{"formula": "Li2BaSrGa2N4", "sg": "P21/c", "xc": "TASK", "calculated TASK band gap indirectness (E_dir − Eg) [eV]": 0.17}
{"formula": "tetragonal Te4Th(101) slab", "sg": "I422", "xc": "r²SCAN+rVV10", "E_vac − E_VBM [eV]": 4.99}
{"formula": "cubic LaN (lanthanum nitride)", "sg": "F-43m", "xc": "HSE06", "calculated E_gap [eV]": 2.17}
{"formula": "hexagonal NiPt(20-21) slab", "sg": "P6_3/mmc", "xc": "r²SCAN", "surface energy per unit area [J m-2]": 1.75}
{"formula": "orthorhombic PScSe", "sg": "Pnma", "xc": "r²SCAN", "volume [Å³/atom]": 18.4}
{"formula": "tetragonal BaS23SrY26Zn5", "sg": "P4/mmm", "xc": "r²SCAN", "bulk modulus B [GPa]": 83}
{"formula": "rhombohedral Al2BiLaO6", "sg": "R3", "xc": "HSEsol", "formation enthalpy [eV/atom]": -2.87}
{"formula": "NbN", "sg": "P-62m", "case": "(10-11) surface", "xc": "r²SCAN", "vacuum work function [eV]": 3.91, "experiment": "NbN (phase not stated): work function = 3.92 eV"}